DFT results

## NiAs-type PtSn (P63/mmc), compare: elements
PBEsol results
DFT energy gap at the PBEsol level: 0.00 eV
experimental value: band gap = 0 eV (B8_1, a metal, no gap)

## orthorhombic GaAlN2 (Pna2_1), neutral vacant Al site (Va_Al), Al-rich
r2SCAN+rVV10 results
defect formation enthalpy ΔHf: 9.63 eV

## alpha-Cd3TeO6
r2SCAN results
compression modulus: 145 GPa

## cubic PbCl2 (Fm-3m), (111) surface plane
r2SCAN+rVV10 results
remark: about 0.5 eV less on a face of like energy
semi-local DFT electron affinity (EA): 3.82 eV
semilocal IP: 7.57 eV

## orthorhombic NaTiO(BO3) (Pnma)
r2SCAN results
density: 3.19 g cm⁻³
energy above the lowest-energy combination of other phases: 87 meV atom⁻¹
crystal binding energy relative to isolated atoms: 6.06 eV/atom

## hexagonal Ba3Pt2Sb3 (P-62m), (11-21) surface plane, slab: large
r2SCAN results
OCH3 adsorption energy (r2SCAN): -0.95 eV

## Ag2MgGeS4 (I-4), elements: metals
r2SCAN+rVV10 results
ΔE for the lowest-energy site swap of two unlike atoms: 0.36 eV

## monoclinic Ba3ScSb3 (P2_1/c)
r2SCAN+rVV10 results
density: 4.80 g cm⁻³
energy above the lowest-energy combination of other phases: -16 meV atom⁻¹
crystal binding energy relative to isolated atoms: 4.02 eV/atom